Calculated properties

Within HSE06 + transition-state theory with r2SCAN prefactors, hydrogen interstitial (H_i) in amorphous In-Zn oxide with In:Zn = 2:1 (remark: a learned potential made the glass; the activation energy is too high, to judge by measurements) is found to have a σ(Ea) of the defect diffusivity across samples, q = +1, T = 100–400 °C of 0.23 eV.
hydrogen interstitial (H_i) in amorphous In-W oxide with In:W = 14:1 was studied in HSE06 + transition-state theory with r2SCAN prefactors (remark: a learned potential made the glass; the activation energy is too high, to judge by measurements on In-Ga-Zn oxides), where its σ(Ea) of the defect diffusivity across samples, q = +1, T = 100–400 °C equals 0.19 eV.